binary-encounter-Bethe (BEB) theory on G0W0 levels//ωB97X-D3(BJ) predicts that gaseous RuI2(CO) (name: carbonyldiiodoruthenium) (remark: not checked against measurements) has a total electron-impact ionization cross section at 70 eV of 19.4 Å², a total electron-impact ionization cross section at 100 eV of 18.3 Å², a total electron-impact ionization cross section at 200 eV of 14.1 Å², a total electron-impact ionization cross section at 500 eV of 8.10 Å² and a total electron-impact ionization cross section at 1000 eV of 4.88 Å². binary-encounter-Bethe (BEB) theory on G0W0 levels//ωB97X-D3(BJ) gives gaseous RuH2 (name: ruthenium dihydride) (remark: not checked against measurements) a total electron-impact ionization cross section at 70 eV of 8.45 Å², a total electron-impact ionization cross section at 100 eV of 8.09 Å², a total electron-impact ionization cross section at 200 eV of 6.38 Å², a total electron-impact ionization cross section at 500 eV of 3.76 Å² and a total electron-impact ionization cross section at 1000 eV of 2.28 Å². binary-encounter-Bethe (BEB) theory on G0W0 levels//ωB97X-D3(BJ) predicts that gaseous InMe3(NHMe2) (name: (dimethylamine)trimethylindium) (remark: not checked against measurements) has a total electron-impact ionization cross section at 70 eV of 23.9 Å², a total electron-impact ionization cross section at 100 eV of 23.2 Å², a total electron-impact ionization cross section at 200 eV of 18.4 Å², a total electron-impact ionization cross section at 500 eV of 10.9 Å² and a total electron-impact ionization cross section at 1000 eV of 6.64 Å². binary-encounter-Bethe (BEB) theory on G0W0 levels//ωB97X-D3(BJ) predicts that gaseous CuCl(PH3) (name: chloro(phosphine)copper) (remark: not checked against measurements) has a total electron-impact ionization cross section at 70 eV of 11.2 Å², a total electron-impact ionization cross section at 100 eV of 11.3 Å², a total electron-impact ionization cross section at 200 eV of 9.71 Å², a total electron-impact ionization cross section at 500 eV of 6.27 Å² and a total electron-impact ionization cross section at 1000 eV of 3.98 Å². binary-encounter-Bethe (BEB) theory on G0W0 levels//ωB97X-D3(BJ) predicts that gaseous MgCl(OiPr) (name: chloro(isopropoxo)magnesium) (remark: not checked against measurements) has a total electron-impact ionization cross section at 70 eV of 16.7 Å², a total electron-impact ionization cross section at 100 eV of 16.1 Å², a total electron-impact ionization cross section at 200 eV of 12.7 Å², a total electron-impact ionization cross section at 500 eV of 7.35 Å² and a total electron-impact ionization cross section at 1000 eV of 4.43 Å². binary-encounter-Bethe (BEB) theory on G0W0 levels//ωB97X-D3(BJ) predicts that gaseous PCl2(SH) (name: dichloro(sulfanyl)phosphine) (remark: not checked against measurements) has a total electron-impact ionization cross section at 70 eV of 14.4 Å², a total electron-impact ionization cross section at 100 eV of 13.6 Å², a total electron-impact ionization cross section at 200 eV of 10.3 Å², a total electron-impact ionization cross section at 500 eV of 5.76 Å² and a total electron-impact ionization cross section at 1000 eV of 3.43 Å². binary-encounter-Bethe (BEB) theory on G0W0 levels//ωB97X-D3(BJ) predicts that gaseous GaHI2 (name: hydridodiiodogallium) (remark: not checked against measurements) has a total electron-impact ionization cross section at 70 eV of 14.1 Å², a total electron-impact ionization cross section at 100 eV of 13.0 Å², a total electron-impact ionization cross section at 200 eV of 9.73 Å², a total electron-impact ionization cross section at 500 eV of 5.60 Å² and a total electron-impact ionization cross section at 1000 eV of 3.41 Å². binary-encounter-Bethe (BEB) theory on G0W0 levels//ωB97X-D3(BJ) gives gaseous GaCl(OH) (name: chloro(hydroxo)gallium) (remark: not checked against measurements) a total electron-impact ionization cross section at 70 eV of 8.40 Å², a total electron-impact ionization cross section at 100 eV of 8.29 Å², a total electron-impact ionization cross section at 200 eV of 6.88 Å², a total electron-impact ionization cross section at 500 eV of 4.33 Å² and a total electron-impact ionization cross section at 1000 eV of 2.74 Å². binary-encounter-Bethe (BEB) theory on G0W0 levels//ωB97X-D3(BJ) gives gaseous TaOI2 (name: diiodooxotantalum) (remark: not checked against measurements) a total electron-impact ionization cross section at 70 eV of 16.5 Å², a total electron-impact ionization cross section at 100 eV of 15.5 Å², a total electron-impact ionization cross section at 200 eV of 11.7 Å², a total electron-impact ionization cross section at 500 eV of 6.66 Å² and a total electron-impact ionization cross section at 1000 eV of 3.99 Å². binary-encounter-Bethe (BEB) theory on Hartree-Fock orbitals with an ωB97M-V threshold predicts that gaseous Ti(C5Me5)H3 (name: trihydrido(pentamethylcyclopentadienyl)titanium) (remark: not checked against measurements) has a total electron-impact ionization cross section at 70 eV of 27.9 Å², a total electron-impact ionization cross section at 100 eV of 27.1 Å², a total electron-impact ionization cross section at 200 eV of 21.5 Å², a total electron-impact ionization cross section at 500 eV of 12.6 Å² and a total electron-impact ionization cross section at 1000 eV of 7.65 Å². binary-encounter-Bethe (BEB) theory on G0W0 levels//ωB97X-D3(BJ) gives gaseous SiCl2(NH2) (name: amidodichlorosilicon) (remark: not checked against measurements) a total electron-impact ionization cross section at 70 eV of 12.7 Å², a total electron-impact ionization cross section at 100 eV of 12.1 Å², a total electron-impact ionization cross section at 200 eV of 9.32 Å², a total electron-impact ionization cross section at 500 eV of 5.32 Å² and a total electron-impact ionization cross section at 1000 eV of 3.19 Å². binary-encounter-Bethe (BEB) theory on G0W0 levels//ωB97X-D3(BJ) predicts that gaseous CHI2 (name: diiodomethyl radical) (remark: not checked against measurements) has a total electron-impact ionization cross section at 70 eV of 13.3 Å², a total electron-impact ionization cross section at 100 eV of 12.2 Å², a total electron-impact ionization cross section at 200 eV of 8.90 Å², a total electron-impact ionization cross section at 500 eV of 4.90 Å² and a total electron-impact ionization cross section at 1000 eV of 2.89 Å².